amorphous In-Ga-Zn-O (In:Ga:Zn = 5:1:3), O atom (bonded to 4 In; to 3 In without the defect; 3.73 Å from the defect) at an O vacancy holding one H (charge -1; as H on metal; the missing O was bonded to 3 In and 1 Zn; nearest metals In at 1.9 Å, Zn at 2.3 Å, In at 2.3 Å, In at 2.5 Å and In at 3.7 Å) by LAK on r2SCAN geometries (remark: such values missed their lab check; a learned potential made the glass; it may ionize in a larger cell; metals trap two of the electrons, and in HSE06 such forms are almost never as stable as charge +1) → C_Q(¹⁷O) 1.89 MHz
amorphous InGaO_x (In/Ga = 1/5), O atom (bonded to 3 Ga; 2.86 Å from the defect) at an O vacancy holding one H (charge +1; as H on metal; the missing O was bonded to 3 Ga; nearest metals Ga at 1.8 Å, Ga at 1.8 Å, Ga at 2.2 Å, Ga at 3.5 Å and Ga at 3.9 Å) by LAK on r2SCAN geometries (remark: such values missed their lab check; a learned potential made the glass) → C_Q(¹⁷O) 4.63 MHz